First-principles data

- 2H-MoS2 in P63/mmc, O on S's site next to a vacancy of S, 2H polytype, at the measured lattice, charge 0, C3v symmetry, atom: the defect's O, with 3 Mo as neighbours: DFT-r2SCAN largest principal self-force constant with all other atoms frozen 17.1 eV/Å², on-site force constant along the intermediate principal axis (all other atoms fixed) 13.5 eV/Å², lowest eigenvalue of the single-atom Hessian (all other atoms frozen) 13.5 eV/Å²
- sapphire (alumina), H-Zr pair (H_{i}–Zr_{Al}), charge -1, C3 symmetry, atom: the defect's H, with 1 Al, 1 Zr and 2 O as neighbours: DFT-r2SCAN largest principal self-force constant with all other atoms frozen 19.7 eV/Å², on-site force constant along the intermediate principal axis (all other atoms fixed) 5.06 eV/Å², lowest eigenvalue of the single-atom Hessian (all other atoms frozen) 4.96 eV/Å², harmonic zero-point energy difference (H minus D) 83 meV
- zinc-blende silicon carbide, interstitial N (N_{i}), 3C polytype, charge +2, C2v symmetry, atom: the defect's N, with 1 C and 2 Si as neighbours: DFT-r2SCAN largest principal self-force constant with all other atoms frozen 61.7 eV/Å², on-site force constant along the intermediate principal axis (all other atoms fixed) 19.3 eV/Å², lowest eigenvalue of the single-atom Hessian (all other atoms frozen) 6.16 eV/Å²
- ordered Hf0.5Zr0.5O2 in Pc, H-Ta pair (H_{i}–Ta_{Hf}), polar orthorhombic phase, Hf and Zr in alternate (001) planes, charge -2, C1 symmetry, atom: the defect's H, with 1 Ta, 4 O, 1 Hf and 1 Zr as neighbours: DFT-r2SCAN largest principal self-force constant with all other atoms frozen 12.5 eV/Å², on-site force constant along the intermediate principal axis (all other atoms fixed) 6.50 eV/Å², lowest eigenvalue of the single-atom Hessian (all other atoms frozen) 2.49 eV/Å², harmonic zero-point energy difference (H minus D) 72 meV
- ZB gallium arsenide, interstitial H (H_{i}), charge -1, C3v symmetry, atom: the defect's H, with 1 Ga as neighbours: DFT-r2SCAN largest principal self-force constant with all other atoms frozen 8.40 eV/Å², on-site force constant along the intermediate principal axis (all other atoms fixed) 2.11 eV/Å², lowest eigenvalue of the single-atom Hessian (all other atoms frozen) 2.10 eV/Å², harmonic zero-point energy difference (H minus D) 54 meV
- diamond cubic silicon, O-H pair (O_{i}–H_{i}), charge -1, Cs symmetry, atom: the defect's H, with 1 Si as neighbours: DFT-r2SCAN largest principal self-force constant with all other atoms frozen 6.90 eV/Å², on-site force constant along the intermediate principal axis (all other atoms fixed) 2.45 eV/Å², lowest eigenvalue of the single-atom Hessian (all other atoms frozen) 2.23 eV/Å², harmonic zero-point energy difference (H minus D) 53 meV
- baddeleyite-type hafnium oxide, N-H pair (N_{i}–H_{i}), charge +2, C1 symmetry, atom: the defect's H, with 1 N and 2 Hf as neighbours: DFT-r2SCAN (remark: the structure may be metastable in r2SCAN) largest principal self-force constant with all other atoms frozen 36.4 eV/Å², on-site force constant along the intermediate principal axis (all other atoms fixed) 6.77 eV/Å², lowest eigenvalue of the single-atom Hessian (all other atoms frozen) 5.98 eV/Å², harmonic zero-point energy difference (H minus D) 101 meV
- beta-Si3N4 in P63/m, B on Si's site next to O on N's site, charge 0, Cs symmetry, atom: the defect's B, with 3 N as neighbours: DFT-r2SCAN largest principal self-force constant with all other atoms frozen 37.2 eV/Å², on-site force constant along the intermediate principal axis (all other atoms fixed) 33.2 eV/Å², lowest eigenvalue of the single-atom Hessian (all other atoms frozen) 13.1 eV/Å²
- alpha-quartz silica, Sn-P pair (Sn_{Si}–P_{Si}), charge +1, C1 symmetry, atom: the defect's P, with 4 O as neighbours: DFT-r2SCAN largest principal self-force constant with all other atoms frozen 68.7 eV/Å², on-site force constant along the intermediate principal axis (all other atoms fixed) 65.5 eV/Å², lowest eigenvalue of the single-atom Hessian (all other atoms frozen) 62.2 eV/Å²
- sinoite (disilicon dinitride oxide), vacancy-N pair (V_{O}–N_{O}), charge -1, Cs symmetry, atom: the defect's N, with 2 Si as neighbours: DFT-r2SCAN (remark: the structure may be metastable in r2SCAN) largest principal self-force constant with all other atoms frozen 69.7 eV/Å², on-site force constant along the intermediate principal axis (all other atoms fixed) 12.0 eV/Å², lowest eigenvalue of the single-atom Hessian (all other atoms frozen) 4.81 eV/Å²
- wurtzite aluminum nitride in P63mc, vacancy-O pair (V_{Al}–O_{N}), charge -2, Cs symmetry, atom: the defect's O, with 3 Al as neighbours: DFT-r2SCAN largest principal self-force constant with all other atoms frozen 23.1 eV/Å², on-site force constant along the intermediate principal axis (all other atoms fixed) 20.6 eV/Å², lowest eigenvalue of the single-atom Hessian (all other atoms frozen) 8.24 eV/Å²
- diamond-cubic Ge in Fd-3m, N on Ge's site next to Si on Ge's site, at the measured lattice, charge 0, Cs symmetry, atom: the defect's Si, with 1 N and 3 Ge as neighbours: DFT-r2SCAN largest principal self-force constant with all other atoms frozen 17.9 eV/Å², on-site force constant along the intermediate principal axis (all other atoms fixed) 11.8 eV/Å², lowest eigenvalue of the single-atom Hessian (all other atoms frozen) 11.1 eV/Å²
- MgO (magnesium oxide) in Fm-3m, B-B pair (B_{Mg}–B_{Mg}), charge 0, C2 symmetry, atom: the other of the defect's two B, with 3 O, 1 B and 3 Mg as neighbours: DFT-r2SCAN (remark: the structure may be metastable in r2SCAN) largest principal self-force constant with all other atoms frozen 47.3 eV/Å², on-site force constant along the intermediate principal axis (all other atoms fixed) 19.5 eV/Å², lowest eigenvalue of the single-atom Hessian (all other atoms frozen) 13.9 eV/Å²
- HfSiO4 (hafnium silicate) in I41/amd, H-B pair (H_{i}–B_{Si}), charge 0, C1 symmetry, atom: the defect's B, with 3 O as neighbours: DFT-r2SCAN largest principal self-force constant with all other atoms frozen 46.6 eV/Å², on-site force constant along the intermediate principal axis (all other atoms fixed) 36.4 eV/Å², lowest eigenvalue of the single-atom Hessian (all other atoms frozen) 13.4 eV/Å²
- rhombohedral perovskite lanthanum aluminate, Sr-Si pair (Sr_{La}–Si_{Al}), charge 0, C1 symmetry, atom: the defect's Si, with 6 O as neighbours: DFT-r2SCAN largest principal self-force constant with all other atoms frozen 24.7 eV/Å², on-site force constant along the intermediate principal axis (all other atoms fixed) 24.2 eV/Å², lowest eigenvalue of the single-atom Hessian (all other atoms frozen) 23.5 eV/Å²
- 2H-WS2 in P63/mmc, C on S's site, 2H polytype, at the measured lattice, charge 0, C3v symmetry, atom: the defect's C, with 3 W as neighbours: DFT-r2SCAN largest principal self-force constant with all other atoms frozen 18.8 eV/Å², on-site force constant along the intermediate principal axis (all other atoms fixed) 18.4 eV/Å², lowest eigenvalue of the single-atom Hessian (all other atoms frozen) 17.2 eV/Å²
- monoclinic zirconia, N incorporated on the O sublattice (N_{O}), charge +4, at a 3-fold site of O, C1 symmetry, atom: the defect's N, with 2 O and 2 Zr as neighbours: DFT-r2SCAN largest principal self-force constant with all other atoms frozen 43.0 eV/Å², on-site force constant along the intermediate principal axis (all other atoms fixed) 29.1 eV/Å², lowest eigenvalue of the single-atom Hessian (all other atoms frozen) 4.79 eV/Å²
- monoclinic gallium oxide, H-C pair (H_{i}–C_{O}), charge +1, at a 3-fold site of O, C1 symmetry, atom: the defect's C, with 1 O and 3 Ga as neighbours: DFT-r2SCAN largest principal self-force constant with all other atoms frozen 28.1 eV/Å², on-site force constant along the intermediate principal axis (all other atoms fixed) 23.8 eV/Å², lowest eigenvalue of the single-atom Hessian (all other atoms frozen) 14.7 eV/Å²
- h-BN in P63/mmc, B on N's site next to interstitial H, at the measured lattice, charge +1, Cs symmetry, atom: the defect's B, with 1 H and 3 B as neighbours: DFT-r2SCAN largest principal self-force constant with all other atoms frozen 42.6 eV/Å², on-site force constant along the intermediate principal axis (all other atoms fixed) 34.1 eV/Å², lowest eigenvalue of the single-atom Hessian (all other atoms frozen) 7.12 eV/Å²
- wurtzite gallium nitride, H-H pair (H_{i}–H_{i}), charge 0, C3v symmetry, atom: one of the defect's two H, with 1 H as neighbours: DFT-r2SCAN largest principal self-force constant with all other atoms frozen 37.0 eV/Å², on-site force constant along the intermediate principal axis (all other atoms fixed) 4.33 eV/Å², lowest eigenvalue of the single-atom Hessian (all other atoms frozen) 4.27 eV/Å², harmonic zero-point energy difference (H minus D) 83 meV